First-principles data

According to r2SCAN+rVV10, the reaction [C6H6N]* + WOCl4 → Cl* + [C6H6N]WOCl3 at a full inhibitor layer of aniline (bound by aniline + OH* → C6H6N* + H2O; 4.5 per nm²) on amorphous Al2O3 with 7.2 OH per nm² (1.11 nm² cell) (remark: not checked against measurements; from a constrained structure, not a true saddle; one patch of a glass that a learned potential made; the constraint may raise the top; the slab has a lower form) has a transition-state energy relative to the separated reactants of 1.66 eV and an activation energy Ea referenced to the adsorbed state of 2.18 eV.

At the r2SCAN+rVV10 level, the reaction Mo(cht)(CO)3 → Mo(cht)(CO)2* + CO* (Mo(cht)(CO)3 = tricarbonyl(cycloheptatriene)molybdenum) at a full inhibitor layer of acetic acid (bound by AcOH → C2H3O* + O* + ½ H2; 3.9 per nm²) on bare molybdenum(110) (1.54 nm² cell) (remark: not checked against measurements; a spectator ligand has slipped on or left its metal; from a constrained structure, not a true saddle; the top may be a constrained point on the way into the layer) shows a transition-state energy relative to the separated reactants of 0.38 eV, an activation energy Ea referenced to the adsorbed state of 1.21 eV and an inhibitor-induced shift in transition-state energy (inhibited minus uninhibited surface, each at its best site) of 5.98 eV.

According to rev-vdW-DF2//r2SCAN+rVV10, the reaction Ru(tmm)(CO)3 → Ru(CO)3* + tmm* (Ru(tmm)(CO)3 = tricarbonyl(trimethylenemethane)ruthenium) at a full inhibitor layer of 2,2,6,6-tetramethyl-3,5-heptanedione (enol) (bound by Hthd → C11H19O2* + ½ H2; 1.3 per nm²) on bare Cu(111) (1.48 nm² cell) (remark: not checked against measurements; a higher saddle may lie on the way; from a constrained structure, not a true saddle; the inhibitors move aside, over an unknown barrier; the top may be a constrained point on the way into the layer) has a transition-state energy relative to the separated reactants of 0.39 eV and an inhibitor-induced shift in transition-state energy (inhibited minus uninhibited surface, each at its best site) of 0.39 eV.

According to r2SCAN+rVV10, the reaction MoCl5 → MoCl4* + Cl* at a full inhibitor layer of butylphosphonic acid (bound by BuPO3H2 + OH* → PC4H10O3* + H2O; 1.4 per nm²) on amorphous WO3 with 4.1 OH per nm² (a model of tungsten's native oxide) (1.46 nm² cell) (remark: not checked against measurements; from a constrained structure, not a true saddle; one patch of a glass that a learned potential made; the top may be a constrained point on the way into the layer) has a transition-state energy relative to the separated reactants of -0.33 eV and an inhibitor-induced shift in transition-state energy (inhibited minus uninhibited surface, each at its best site) of 0.40 eV.

At the optB88-vdW//r2SCAN+rVV10 level, the reaction [C3H3N2]* + Ru(tmm)(CO)3 → [C3H3N2]Ru(tmm)(CO)2* + CO (Ru(tmm)(CO)3 = tricarbonyl(trimethylenemethane)ruthenium) at a full inhibitor layer of imidazole (bound by imidazole → C3H3N2* + ½ H2; 4.4 per nm²), less one molecule per cell, on bare ruthenium(0001) (1.57 nm² cell) (remark: not checked against measurements; from a constrained structure, not a true saddle; other bonds change too; the top may be a constrained point on the way into the layer) shows a transition-state energy relative to the separated reactants of 0.88 eV and an activation energy Ea referenced to the adsorbed state of 1.77 eV.

According to rev-vdW-DF2//r2SCAN+rVV10, the reaction MoCl5 → MoCl4* + Cl* at a full inhibitor layer of diethyl disulfide (bound by Et2S2 → 2 C2H5S*; 2.8 per nm²) on bare TiN(100) slab (1.78 nm² cell) (remark: not checked against measurements; the top may be a constrained point on the way into the layer) has a transition-state energy relative to the separated reactants of -0.53 eV and an inhibitor-induced shift in transition-state energy (inhibited minus uninhibited surface, each at its best site) of 4.30 eV.

According to optB88-vdW//r2SCAN+rVV10, the reaction [C6H6N]* + Hf(NMe2)4 → NMe2* + [C6H6N]Hf(NMe2)3 (Hf(NMe2)4 = tetrakis(dimethylamido)hafnium) at a full inhibitor layer of aniline (bound by aniline → C6H6N* + ½ H2; 3.5 per nm²), less one molecule per cell, on W(110) + (2×1)-O(3-fold hollow) at θ = 1/2 (1.70 nm² cell) (remark: not checked against measurements; from a constrained structure, not a true saddle) has a transition-state energy relative to the separated reactants of 0.81 eV and an activation energy Ea referenced to the adsorbed state of 2.13 eV.

At the rev-vdW-DF2//r2SCAN+rVV10 level, the reaction O-H* + HfCp(NMe2)3 → O-Hf(C5H5)(NMe2)2* + HNMe2 (HfCp(NMe2)3 = (cyclopentadienyl)tris(dimethylamido)hafnium) at a full inhibitor layer of acetic acid (bound by AcOH + OH* → C2H3O2* + H2O; 6.7 per nm²), less one molecule per cell, on a-HfO₂ slab with 6.7 surface OH per nm² (1.19 nm² cell) (remark: not checked against measurements; a surface atom is drawn up, over an unknown barrier; from a constrained structure, not a true saddle; one patch of a glass that a learned potential made; the inhibitors move aside, over an unknown barrier; the top may be a constrained point on the way into the layer) shows a transition-state energy relative to the separated reactants of 1.32 eV and an inhibitor-induced shift in transition-state energy (inhibited minus uninhibited surface, each at its best site) of 2.73 eV.

At the optB88-vdW//r2SCAN+rVV10 level, the reaction N-H* + HfCl4 → N-HfCl3* + HCl at a full inhibitor layer of phenol (bound by phenol → C6H5O* + H*; 1.7 per nm²), less one molecule per cell, on a-Si₃N₄ with an areal density of 4.3 per nm² for NH₂ and 4.3 per nm² for NH (1.16 nm² cell) (remark: not checked against measurements; its edge-sharing tetrahedra may be unusually reactive; one patch of a glass that a learned potential made; the slab has a lower form) shows a transition-state energy relative to the separated reactants of -1.64 eV, an activation energy Ea referenced to the adsorbed state of 0.36 eV, an inhibitor-induced shift in transition-state energy (inhibited minus uninhibited surface, each at its best site) of -0.41 eV and a reaction energy from the separated reactants to the separated products of -0.80 eV.

According to HSE06-D3(BJ)//r2SCAN+rVV10, the reaction O-H* + Ru(tmm)(CO)3 → O-Ru(CO)3(tmm·H)* (Ru(tmm)(CO)3 = tricarbonyl(trimethylenemethane)ruthenium) at a full inhibitor layer of (dimethylamino)trimethylsilane (bound by SiMe3(NMe2) + H* → SiC3H9* + C2H7N; 2.5 per nm²) on OH-terminated α-cristobalite SiO₂(101) (single silanols, 4.9 OH/nm²) (1.63 nm² cell) (remark: not checked against measurements; from a constrained structure, not a true saddle) has a transition-state energy relative to the separated reactants of 1.86 eV, an activation energy Ea referenced to the adsorbed state of 2.38 eV and an inhibitor-induced shift in transition-state energy (inhibited minus uninhibited surface, each at its best site) of 1.30 eV.

According to r2SCAN+rVV10, the reaction Ru(tmm)(CO)3 → RuC7H6O3* (in which the surface's O-H bond parts; Ru(tmm)(CO)3 = tricarbonyl(trimethylenemethane)ruthenium) at a full inhibitor layer of butanethiol (bound by BuSH + OH* → C4H9S* + H2O; 5.8 per nm²), less one molecule per cell, on OH-terminated hexagonal La₂O₃(0001) at a coverage of 10.0 OH nm⁻² (1.20 nm² cell) (remark: not checked against measurements; a higher saddle may lie on the way; an unconfirmed saddle; the slab has a lower form; the surface has many forms, and lower ones may exist) has a transition-state energy relative to the separated reactants of 1.70 eV, an activation energy Ea referenced to the adsorbed state of 2.33 eV and an inhibitor-induced shift in transition-state energy (inhibited minus uninhibited surface, each at its best site) of 1.88 eV.

According to optB88-vdW//r2SCAN+rVV10, the reaction O-H* + Ru(EtCp)2 → O-Ru(EtCp)* + EtCpH (Ru(EtCp)2 = bis(ethylcyclopentadienyl)ruthenium) at a full inhibitor layer of acetylacetone (enol) (bound by Hacac + OH* → C5H7O2* + H2O; 2.5 per nm²), less one molecule per cell, on disordered RuO₂ layer on Ru(0001), with 3.8 OH per nm² (a model of ruthenium's native oxide) (1.57 nm² cell) (remark: not checked against measurements; from a constrained structure, not a true saddle; its electronic state is in doubt; one patch of a glass that a learned potential made) has a transition-state energy relative to the separated reactants of 0.75 eV, an activation energy Ea referenced to the adsorbed state of 2.29 eV and an inhibitor-induced shift in transition-state energy (inhibited minus uninhibited surface, each at its best site) of 0.66 eV.

According to r2SCAN+rVV10, the reaction O-H* + Ru(tmm)(CO)3 → O-Ru(CO)3(tmm·H)* (Ru(tmm)(CO)3 = tricarbonyl(trimethylenemethane)ruthenium) at a full inhibitor layer of butanethiol (bound by BuSH + OH* → C4H9S* + H2O; 5.7 per nm²), less one molecule per cell, on wurtzite CoO(0001) with 5.7 bridging OH per nm² (a model of cobalt's native oxide) (1.40 nm² cell) (remark: not checked against measurements; a higher saddle may lie on the way; from a constrained structure, not a true saddle) has a transition-state energy relative to the separated reactants of 2.47 eV, an activation energy Ea referenced to the adsorbed state of 2.98 eV and an inhibitor-induced shift in transition-state energy (inhibited minus uninhibited surface, each at its best site) of 2.27 eV.

At the HSE06-D3(BJ)//r2SCAN+rVV10 level, the reaction Mo(PhEt)2 → Mo(PhEt)* + PhEt (Mo(PhEt)2 = bis(ethylbenzene)molybdenum) on Cl-terminated Si(100)-(2×1), one Cl per surface dimer atom (1.18 nm² cell) (remark: r2SCAN+rVV10 missed its lab check on barriers; a lower path may exist; a structure isn't fully relaxed; from a constrained structure, not a true saddle; its electronic state is in doubt) shows a transition-state energy relative to the separated reactants of 1.24 eV.

At the optB88-vdW//r2SCAN+rVV10 level, the reaction Hf(NMe2)4 → Hf(NMe2)3* + NMe2* (Hf(NMe2)4 = tetrakis(dimethylamido)hafnium) at a full inhibitor layer of ethanol (bound by EtOH → C2H5O* + H*; 5.1 per nm²) on pristine C54-TiSi₂(001) (1.57 nm² cell) (remark: not checked against measurements; from a constrained structure, not a true saddle; the inhibitors move aside, over an unknown barrier; the slab has a lower form) shows a transition-state energy relative to the separated reactants of 1.94 eV, an activation energy Ea referenced to the adsorbed state of 2.72 eV and an inhibitor-induced shift in transition-state energy (inhibited minus uninhibited surface, each at its best site) of 4.65 eV.

According to rev-vdW-DF2//r2SCAN+rVV10, the reaction [C4H10O3P]* + Ru(tmm)(CO)3 → [C4H10O3P]Ru(tmm)(CO)2* + CO (Ru(tmm)(CO)3 = tricarbonyl(trimethylenemethane)ruthenium) at a full inhibitor layer of butylphosphonic acid (bound by BuPO3H2 + OH* → PC4H10O3* + H2O; 3.4 per nm²), less one molecule per cell, on a-MoO₃ with 4.1 OH/nm² (Mo native oxide model) (1.46 nm² cell) (remark: not checked against measurements; a structure isn't fully relaxed; from a constrained structure, not a true saddle; its electronic state is in doubt; may be too low, as electrons probably enter the slab's coarsely sampled conduction band; one patch of a glass that a learned potential made; the reference layer relaxed to a lower form) has a transition-state energy relative to the separated reactants of 1.28 eV and an activation energy Ea referenced to the adsorbed state of 1.84 eV.

According to rev-vdW-DF2//r2SCAN+rVV10, the reaction Ge-H* + RuO4 → Ge-(RuO4·H)* on H/Si₀.₅Ge₀.₅(100)-(2×1) (two H per dimer, one on each atom) (1.22 nm² cell) (remark: r2SCAN+rVV10 missed its lab check on barriers; one random arrangement of the alloy) has a transition-state energy relative to the separated reactants of -0.35 eV.